yttrium scandium nitride YSc$_{2}$N in R$\bar{3}$m, #166 | r2SCAN | absorption of a small sphere in water (400 to 700 nm) 25 μm²/μm³ | absorption of a small sphere in water (700 to 1350 nm) 8.0 μm²/μm³
BaY$_{2}$AgAu$_{2}$In$_{3}$ in Amm2, #38 | r2SCAN | absorption of a small sphere in water (400 to 700 nm) 17 μm²/μm³ | absorption of a small sphere in water (700 to 1350 nm) 4.4 μm²/μm³
LiLaZn2Ge2 in P-3m1 | r2SCAN | absorption of a small sphere in water (400 to 700 nm) 11 μm²/μm³ | absorption of a small sphere in water (700 to 1350 nm) 4.0 μm²/μm³
Ac-Au-In compound AcAu$_{2}$In$_{2}$ in I4/mmm, #139 | r2SCAN | absorption of a small sphere in water (400 to 700 nm) 17 μm²/μm³ | absorption of a small sphere in water (700 to 1350 nm) 6.7 μm²/μm³